Computed values

Q: What does GGA-PBEsol give for ordered Sn<sub>0.25</sub>Si<sub>0.75</sub>S<sub>2</sub> in C2 (remark: doubtful: it includes the strain energy of another functional's geometry)?
A: The energy of mixing from SnS2 and SiS2 in the I-42d structure is -5.326 meV/atom.

Q: What does HSE give for ordered Sn<sub>0.75</sub>Si<sub>0.25</sub>S<sub>2</sub> in C2 (remark: doubtful: it includes the strain energy of another functional's geometry)?
A: The energy of mixing from SnS2 and SiS2 in the I-42d structure is -4.151 meV/atom.